First-principles data

Compound & Case & Functional & Remark & Result \\
\hline
otherwise H-passivated Si(001)-2×1 surface & reaction SiH3CH3(g) → SiH3* + CH3* (dissociative adsorption) at the two atoms of one dimer (bare Ge and bare Ge), 2.36 nm² cell & transition-state theory on ωB97M-V//r2SCAN+rVV10 & r2SCAN+rVV10 missed its lab check on barriers & lg(r/s⁻¹) per free surface site, gas → TS, 1 Torr, 400 °C -6.0; lg(r/s⁻¹) per free surface site, gas → TS, 1 Torr, 600 °C -4.1; lg(r/s⁻¹) per free surface site, gas → TS, 1 Torr, 800 °C -2.9; lg(r/s⁻¹) per free surface site, gas → TS, 1 Torr, 1000 °C -2.0; log10 of the rate constant in s⁻¹ from the adsorbed state at 400 °C 0.8; log10 of the rate constant in s⁻¹ from the adsorbed state at 600 °C 3.4 \\
dimer-reconstructed Si(100)-(2×1) surface with each dimer atom capped by one Cl & etch step (*Si)2(*SiCl)SiCl + HCl(g) → (*Si)2SiCl2 + *SiHCl (HCl breaking the Si-Si dimer bond), 1.18 nm² cell & transition-state theory on rev-vdW-DF2//r2SCAN+rVV10 & r2SCAN+rVV10 missed its lab check on barriers; a lower path may exist & log10 of the pseudo-first-order rate constant in s⁻¹ per free site, from the gas at 1 Torr and 25 °C -21.5; log10 of the pseudo-first-order rate constant in s⁻¹ per free site, from the gas at 1 Torr and 250 °C -11.2; log10 of the pseudo-first-order rate constant in s⁻¹ per free site, from the gas at 1 Torr and 600 °C -5.5; log10 of the rate constant (s⁻¹) from the adsorbed state at 25 °C -15.1 \\